DFT results

According to rev-vdW-DF2, a substitutional tantalum impurity on a host site 3.9 Å below the stepped (10-15) face of ruthenium has a signed vertical distance of Ta above the clean slab's top atoms of -3.84 Å, an off-site displacement of Ta of 0.05 Å, a d_min(Ta–Ru) of 2.67 Å, a QTAIM charge of Ta of 1.25 e and a largest shift in a host atom's position of 0.08 Å. According to rev-vdW-DF2, Ta in place of one Ni atom in the top plane of the Ni-terminated δ-Ni2Si(100) surface (axes b < a < c) (remark: run without spin, though it may be magnetic) has a signed vertical distance of Ta above the clean slab's top atoms of 0.25 Å, an off-site displacement of Ta of 0.26 Å, a d_min(Ta–Si) of 2.51 Å, a d_min(Ta–Ni) of 2.53 Å, a QTAIM charge of Ta of 0.88 e and a largest shift in a host atom's position of 0.32 Å. At the rev-vdW-DF2 level, Ta in place of one Ru atom 4.3 Å below the Al-terminated RuAl(100) surface shows a signed vertical distance of Ta above the clean slab's top atoms of -4.33 Å, an off-site displacement of Ta of 0.03 Å, a d_min(Ta–Al) of 2.74 Å, a d_min(Ta–Ru) of 2.76 Å, a QTAIM charge of Ta of 0.61 e and a largest shift in a host atom's position of 0.19 Å. At the rev-vdW-DF2 level, Ta substituting for one Si atom in the outermost atomic layer of Si-terminated NiSi2(111) (tantalum relaxes away from the ideal site) shows a signed vertical distance of Ta above the clean slab's top atoms of -2.15 Å, an off-site displacement of Ta of 2.15 Å, a d_min(Ta–Si) of 2.51 Å, a d_min(Ta–Ni) of 2.75 Å, a QTAIM charge of Ta of 0.86 e and a largest shift in a host atom's position of 0.38 Å. At the rev-vdW-DF2 level, Ta in place of one Ti atom 4.0 Å below the Al-terminated Al3Ti(110) surface shows a signed vertical distance of Ta above the clean slab's top atoms of -4.03 Å, an off-site displacement of Ta of 0.00 Å, a d_min(Ta–Al) of 2.72 Å, a QTAIM charge of Ta of -0.71 e and a largest shift in a host atom's position of 0.02 Å.